ScPd5Ga2 (space group I4/mmm) by DFT-r2SCAN (remark: metallic, and in good metals electrons carry most of the heat) → ratio of bulk to shear moduli (K/G) 2.49, longitudinal acoustic velocity 5.00 km/s, v$_t$ 2.56 km/s, average elastic wave velocity v$_m$ 2.87 km/s, T$_D$ 346 K, minimum lattice thermal conductivity κ$_{min}$ 0.92 W m⁻¹ K⁻¹
C$_{20}$H$_{18}$CdN$_2$O$_{10}$ (space group P$\bar{1}$) by r2SCAN+rVV10 → ratio of bulk to shear moduli (K/G) 2.92, longitudinal acoustic velocity 4.05 km/s, v$_t$ 1.96 km/s, average elastic wave velocity v$_m$ 2.21 km/s, T$_D$ 309 K, minimum lattice thermal conductivity κ$_{min}$ 0.98 W m⁻¹ K⁻¹
Zn$_6$Au$_6$La (space group Immm) by DFT-r2SCAN (remark: metallic, and in good metals electrons carry most of the heat) → ratio of bulk to shear moduli (K/G) 5.64, longitudinal acoustic velocity 3.24 km/s, v$_t$ 1.23 km/s, average elastic wave velocity v$_m$ 1.39 km/s, T$_D$ 161 K, minimum lattice thermal conductivity κ$_{min}$ 0.48 W m⁻¹ K⁻¹
ScNaCs$_2$Sb$_2$ (space group Ibam) by r2SCAN+rVV10 → ratio of bulk to shear moduli (K/G) 2.27, longitudinal acoustic velocity 2.79 km/s, v$_t$ 1.47 km/s, average elastic wave velocity v$_m$ 1.65 km/s, T$_D$ 145 K, minimum lattice thermal conductivity κ$_{min}$ 0.28 W m⁻¹ K⁻¹
Co$_2$Ge$_3$ (space group C2/c) by DFT-r2SCAN (remark: metallic, and in good metals electrons carry most of the heat) → ratio of bulk to shear moduli (K/G) 1.97, longitudinal acoustic velocity 5.38 km/s, v$_t$ 2.96 km/s, average elastic wave velocity v$_m$ 3.30 km/s, T$_D$ 401 K, minimum lattice thermal conductivity κ$_{min}$ 1.1 W m⁻¹ K⁻¹
FeAlW2O8 (space group P-1) by r2SCAN+U → ratio of bulk to shear moduli (K/G) 2.20, longitudinal acoustic velocity 6.84 km/s, v$_t$ 3.64 km/s, average elastic wave velocity v$_m$ 4.07 km/s, T$_D$ 555 K, minimum lattice thermal conductivity κ$_{min}$ 1.6 W m⁻¹ K⁻¹
Sc6Mn2Sn (space group Immm) by DFT-r2SCAN (remark: metallic, and in good metals electrons carry most of the heat) → ratio of bulk to shear moduli (K/G) 1.81, longitudinal acoustic velocity 5.07 km/s, v$_t$ 2.86 km/s, average elastic wave velocity v$_m$ 3.18 km/s, T$_D$ 339 K, minimum lattice thermal conductivity κ$_{min}$ 0.77 W m⁻¹ K⁻¹
WTaO$_4$ (space group Cmmm) by r2SCAN+U → ratio of bulk to shear moduli (K/G) 3.02, longitudinal acoustic velocity 5.86 km/s, v$_t$ 2.81 km/s, average elastic wave velocity v$_m$ 3.16 km/s, T$_D$ 410 K, minimum lattice thermal conductivity κ$_{min}$ 1.2 W m⁻¹ K⁻¹
Zn$_3$Ca$_2$Sr$_2$Si$_5$ (space group P$\bar{6}$m2) by DFT-r2SCAN (remark: metallic, and in good metals electrons carry most of the heat) → ratio of bulk to shear moduli (K/G) 1.38, longitudinal acoustic velocity 5.54 km/s, v$_t$ 3.37 km/s, average elastic wave velocity v$_m$ 3.72 km/s, T$_D$ 394 K, minimum lattice thermal conductivity κ$_{min}$ 0.86 W m⁻¹ K⁻¹
NbMnLaSrO$_6$ (space group Pc) by r2SCAN+U → ratio of bulk to shear moduli (K/G) 2.27, longitudinal acoustic velocity 6.29 km/s, v$_t$ 3.31 km/s, average elastic wave velocity v$_m$ 3.70 km/s, T$_D$ 466 K, minimum lattice thermal conductivity κ$_{min}$ 1.3 W m⁻¹ K⁻¹
Al$_7$Zn$_2$Cr$_2$ (space group C2/m) by DFT-r2SCAN (remark: metallic, and in good metals electrons carry most of the heat) → ratio of bulk to shear moduli (K/G) 1.45, longitudinal acoustic velocity 6.55 km/s, v$_t$ 3.93 km/s, average elastic wave velocity v$_m$ 4.34 km/s, T$_D$ 525 K, minimum lattice thermal conductivity κ$_{min}$ 1.3 W m⁻¹ K⁻¹
Cu$_2$CoAs$_2$O$_8$ (space group P$\bar{1}$) by r2SCAN+U → ratio of bulk to shear moduli (K/G) 1.85, longitudinal acoustic velocity 4.87 km/s, v$_t$ 2.73 km/s, average elastic wave velocity v$_m$ 3.04 km/s, T$_D$ 396 K, minimum lattice thermal conductivity κ$_{min}$ 1.1 W m⁻¹ K⁻¹
InLaS$_2$ (space group P6$_3$/mmc) by r2SCAN+rVV10 → ratio of bulk to shear moduli (K/G) 2.42, longitudinal acoustic velocity 3.82 km/s, v$_t$ 1.97 km/s, average elastic wave velocity v$_m$ 2.21 km/s, T$_D$ 215 K, minimum lattice thermal conductivity κ$_{min}$ 0.46 W m⁻¹ K⁻¹
Al$_6$Ga$_2$Ni (space group Immm) by DFT-r2SCAN (remark: metallic, and in good metals electrons carry most of the heat) → ratio of bulk to shear moduli (K/G) 2.28, longitudinal acoustic velocity 5.98 km/s, v$_t$ 3.14 km/s, average elastic wave velocity v$_m$ 3.52 km/s, T$_D$ 406 K, minimum lattice thermal conductivity κ$_{min}$ 1.0 W m⁻¹ K⁻¹
monoclinic IrCl4F6 (space group P2_1/c, #14) by r2SCAN+rVV10 → ratio of bulk to shear moduli (K/G) 2.31, longitudinal acoustic velocity 2.31 km/s, v$_t$ 1.21 km/s, average elastic wave velocity v$_m$ 1.35 km/s, T$_D$ 153 K, minimum lattice thermal conductivity κ$_{min}$ 0.38 W m⁻¹ K⁻¹
AgTi$_2$C (space group P6$_3$/mmc) by DFT-r2SCAN (remark: metallic, and in good metals electrons carry most of the heat) → ratio of bulk to shear moduli (K/G) 2.06, longitudinal acoustic velocity 5.86 km/s, v$_t$ 3.18 km/s, average elastic wave velocity v$_m$ 3.55 km/s, T$_D$ 437 K, minimum lattice thermal conductivity κ$_{min}$ 1.2 W m⁻¹ K⁻¹
Ag$_2$Ba$_2$SeSF$_2$ (space group P4mm) by DFT-r2SCAN → ratio of bulk to shear moduli (K/G) 2.17, longitudinal acoustic velocity 3.83 km/s, v$_t$ 2.05 km/s, average elastic wave velocity v$_m$ 2.29 km/s, T$_D$ 244 K, minimum lattice thermal conductivity κ$_{min}$ 0.57 W m⁻¹ K⁻¹
Al$_4$InZn$_3$Sr$_2$ (space group P$\bar{4}$m2) by DFT-r2SCAN (remark: metallic, and in good metals electrons carry most of the heat) → ratio of bulk to shear moduli (K/G) 1.46, longitudinal acoustic velocity 4.92 km/s, v$_t$ 2.94 km/s, average elastic wave velocity v$_m$ 3.26 km/s, T$_D$ 348 K, minimum lattice thermal conductivity κ$_{min}$ 0.78 W m⁻¹ K⁻¹
C$_{29}$H$_{33}$BNO$_2$P (space group P1) by r2SCAN+rVV10 → ratio of bulk to shear moduli (K/G) 3.19, longitudinal acoustic velocity 3.51 km/s, v$_t$ 1.65 km/s, average elastic wave velocity v$_m$ 1.86 km/s, T$_D$ 264 K, minimum lattice thermal conductivity κ$_{min}$ 0.86 W m⁻¹ K⁻¹
Zn$_7$Cu$_5$Zr (space group Imm2) by DFT-r2SCAN (remark: metallic, and in good metals electrons carry most of the heat) → ratio of bulk to shear moduli (K/G) 2.57, longitudinal acoustic velocity 4.85 km/s, v$_t$ 2.45 km/s, average elastic wave velocity v$_m$ 2.75 km/s, T$_D$ 343 K, minimum lattice thermal conductivity κ$_{min}$ 0.95 W m⁻¹ K⁻¹
VMnTe$_4$ (space group P2/m) by r2SCAN+rVV10 (remark: metallic, and in good metals electrons carry most of the heat) → ratio of bulk to shear moduli (K/G) 2.12, longitudinal acoustic velocity 3.01 km/s, v$_t$ 1.62 km/s, average elastic wave velocity v$_m$ 1.81 km/s, T$_D$ 181 K, minimum lattice thermal conductivity κ$_{min}$ 0.39 W m⁻¹ K⁻¹
BaPd4BiAs2 (space group P4/mmm) by DFT-r2SCAN (remark: metallic, and in good metals electrons carry most of the heat) → ratio of bulk to shear moduli (K/G) 4.68, longitudinal acoustic velocity 3.30 km/s, v$_t$ 1.35 km/s, average elastic wave velocity v$_m$ 1.52 km/s, T$_D$ 161 K, minimum lattice thermal conductivity κ$_{min}$ 0.42 W m⁻¹ K⁻¹
Sn3TeSe3 (space group P21/m) by r2SCAN+rVV10 (remark: metallic, and in good metals electrons carry most of the heat) → ratio of bulk to shear moduli (K/G) 2.33, longitudinal acoustic velocity 2.95 km/s, v$_t$ 1.54 km/s, average elastic wave velocity v$_m$ 1.73 km/s, T$_D$ 166 K, minimum lattice thermal conductivity κ$_{min}$ 0.35 W m⁻¹ K⁻¹
Zn$_4$Pd$_3$MgSr$_2$ (space group P$\bar{4}$m2) by DFT-r2SCAN (remark: metallic, and in good metals electrons carry most of the heat) → ratio of bulk to shear moduli (K/G) 3.50, longitudinal acoustic velocity 3.82 km/s, v$_t$ 1.74 km/s, average elastic wave velocity v$_m$ 1.96 km/s, T$_D$ 213 K, minimum lattice thermal conductivity κ$_{min}$ 0.54 W m⁻¹ K⁻¹